Simulation summary

Formula; Space group; Case; Functional; Remark; Result
vacant oxygen site near the boundary between (001)-oriented SnO and its amorphous Al2O3 overlayer; -; a-Al2O3 side, 3.8 Å from interface 2, site with 3 Al nearest neighbors; HISS; "one site in one model; one charge is only metastable; a nearby site is lower; a lower state of another sort isn't counted; not converged with the cell's size; a lower structure may be missing; the same calculation in HSE06 missed its lab check"; Et − Ev (+2/+1), SnO -0.86 eV
hexagonal hafnium diboride; P6/mmm; interstitial Mo (Mo_{i}) diffusion; PBEsol on r2SCAN geometries; not checked against measurements; relative energy of the true interstitial configuration, referenced to the most stable configuration with the atom on a host site 0.97 eV
Ge(001)-(2×1) with no spectator adsorbates around the reaction site; -; "reaction In(CH3)2* → InCH3* + CH3* (decomposition of an adsorbed fragment; the group's CH3 moves to a surface Ge atom that is three or more bonds from its site, and its In atom bonds to a surface Ge atom that is two bonds from its site) at the two atoms of one dimer (Ge-In(CH3)2 and Ge-CH3), 2.56 nm² supercell"; RPBE//r2SCAN+rVV10; "not checked against measurements; the reference surface relaxed to a lower form"; "reaction energy, E(products) − E(reactants) -0.52 eV; E_rxn to the product, at the best site located -0.81 eV"
hexagonal La2O3; P-3m1; Al on La's site next to F on O's site, charge 0, spin 1/2, on the O site with 6 La at a mean 2.73 Å, about C1 symmetry, nucleus: La with 7 O at 2.33 to 2.87 Å, 3.7 Å from the atom with the most spin; r2SCAN on HSE06 geometries; "the cell is far too small for this state; the isotropic part lacks core polarization"; "¹³⁹La Fermi contact hyperfine coupling 36.6 MHz; anisotropic ¹³⁹La hyperfine coupling constant b (A∥ = a + 2b) 4.96 MHz"
a-In-Zn-O (cation ratio In:Zn = 1:5); -; "O atom (bonded to 4 Zn; 3.36 Å from the defect) at an O vacancy (charge 0; the missing O was bonded to 4 Zn; nearest metals Zn at 1.6 Å, Zn at 1.7 Å, Zn at 1.8 Å, Zn at 2.0 Å and Zn at 3.4 Å)"; HSE06 on r2SCAN geometries; "such values missed their lab check; a learned potential made the glass"; electric quadrupole coupling constant C_Q of the O-17 nucleus -1.54 MHz
an α-In2Se3-type monolayer of AlInSe2Te (Se-Al-Te-In-Se from the bottom); -; the polar form is the one with its fourfold metal below, in the reversed form with its fourfold metal above, on the polar form's lattice; HSE06 on r2SCAN+rVV10 geometries; not checked against measurements; "valence-band maximum (VBM) aligned to the vacuum above the slab (at a fraction 0.13 of the Γ→M line) -5.070 eV; E_CBM at Γ w.r.t. the vacuum above the top surface -3.869 eV"
amorphous 1:3:6 indium-gallium-zinc oxide; -; "In atom (neighbours O at 2.05, 2.09, 2.10, 2.18 and 2.24 Å; nearest metal Zn at 2.98 Å; 3.6 Å from the defect) at an O vacancy holding one H (charge 0; as H on metal; the missing O was bonded to 3 In and 1 Zn; nearest metals Zn at 2.3 Å, In at 2.3 Å, In at 2.3 Å, In at 2.6 Å and In at 3.0 Å)"; HSE06 on r2SCAN geometries; "a learned potential made the glass; it may ionize in a larger cell; this form is never the stable one in HSE06"; "Ns↑ − Ns↓ in the atom's PAW sphere 0.003 electrons; spin-up minus spin-down p occupancy of the atom's PAW sphere 0.001 electrons; d-projected spin population within the atomic PAW sphere 0.000 electrons"
oxygen interstitial defect in a-Ga-Zn-O, Ga/Zn = 1/5; -; site where the 0 charge state forms a peroxide anion, one O coordinated to three Zn at 2.02, 2.03 and 2.10 Å, the other to two Zn at 1.96 and 2.16 Å; HSE06 hybrid DFT; "a learned potential made the glass; not checked against measurements, and a related check on crystals missed; the RPA puts such levels lower in energy; one site in one model; a lower form exists; includes a lasting rearrangement of the glass"; (0/-2) thermodynamic transition level below the conduction band edge 1.07 eV